PBEsol with the coupling to phonons gives ZrNbN (space group P4/nmm) an electronic specific heat coefficient γ of 7.40 mJ/(mol K²).
PBEsol with the coupling to phonons predicts that Ba3SrSi8 (space group P-3m1) has an electronic specific heat coefficient γ of 11.73 mJ/(mol K²).
PBEsol with the coupling to phonons predicts that Pd2PbBi4 (space group I4/mmm) has an electronic specific heat coefficient γ of 13.81 mJ/(mol K²).
PBEsol with the coupling to phonons predicts that ZrTi3N3 (space group Cm) has an electronic specific heat coefficient γ of 10.91 mJ/(mol K²).
PBEsol with the coupling to phonons predicts that ScCoB4 (space group Pbam) has an electronic specific heat coefficient γ of 6.18 mJ/(mol K²).
PBEsol with the coupling to phonons gives Zr4Nb4Ni (space group Cmcm) (remark: relaxed again into space group Fmmm) an electronic specific heat coefficient γ of 57.75 mJ/(mol K²).
PBEsol with the coupling to phonons predicts that Sc2VMoC4 (space group R-3m) has an electronic specific heat coefficient γ of 7.24 mJ/(mol K²).
PBEsol with the coupling to phonons gives LiAuGe (space group P63/mmc) an electronic specific heat coefficient γ of 3.32 mJ/(mol K²).
PBEsol with the coupling to phonons predicts that Ti6NbCN6 (space group R3m) has an electronic specific heat coefficient γ of 23.48 mJ/(mol K²).